{"compound": "Ca7CuZn8O16", "space_group": "#4", "method": "r2SCANh", "remark": "the magnetic order is undecided", "net moment [μB/atom]": 0.0}
{"compound": "SmPS4", "space_group": "#142", "method": "r2SCAN", "remark": "4f levels left out", "calculated band gap [eV]": 2.6}
{"compound": "Cr4GaB4", "space_group": "#115", "method": "r2SCAN", "density [g/cm³]": 6.64, "energy above competing phases [meV/atom]": 56, "cohesive energy [eV/atom]": 4.94, "states at Fermi level [per eV per atom]": 0.47}
{"compound": "ordered GeTe0.5Se0.5", "space_group": "#186", "method": "r2SCAN", "energy of formation [eV/atom]": -0.1}
{"compound": "Ba2Ag5Ga3", "space_group": "#115", "method": "r2SCAN", "density [g/cm³]": 7.18, "energy above competing phases [meV/atom]": 24, "cohesive energy [eV/atom]": 2.98, "states at Fermi level [per eV per atom]": 0.39}
{"compound": "SrCuSbS3", "space_group": "#31", "method": "r2SCAN+rVV10", "density [g/cm³]": 4.45, "energy above competing phases [meV/atom]": 1, "cohesive energy [eV/atom]": 4.08}
{"compound": "HfBe2", "space_group": "#191", "method": "r2SCAN+rVV10", "net moment [μB/atom]": 0.0}
{"compound": "Mn2Rh3Sb", "space_group": "#164", "method": "r2SCAN", "bulk modulus [GPa]": 185}
{"compound": "SrIn2GeN4", "space_group": "#121", "method": "r2SCAN+rVV10", "shear modulus [GPa]": 53, "Young's modulus [GPa]": 138}
{"compound": "CdSnO2(OH)2", "space_group": "#12", "system": "scheme: MBD-FI, parts: layers", "method": "HSE06 without dispersion (on r2SCAN+rVV10's structures)", "exfoliation energy in HSE06 without a dispersion term [meV/Å²]": 42.9}
{"compound": "ScTi5N4 (130)", "space_group": "#70", "method": "PBEsol", "work function [eV]": 3.2}
{"compound": "CaYHf8C3N7", "space_group": "#160", "method": "r2SCAN", "density [g/cm³]": 11.35, "energy above competing phases [meV/atom]": 5, "cohesive energy [eV/atom]": 7.41, "states at Fermi level [per eV per atom]": 0.19}